First-principles data

| formula | case | theory | Hirshfeld spin population per O atom | lowest integrated spin density on a single I atom (Hirshfeld partitioning) | highest I Hirshfeld spin population |
|---|---|---|---|---|---|
| gaseous SO2I2⁺ | doublet, in loosely held pieces, cation of: diiododioxosulfur | ωB97X-D3(BJ) | 0.00 | 0.47 | 0.52 |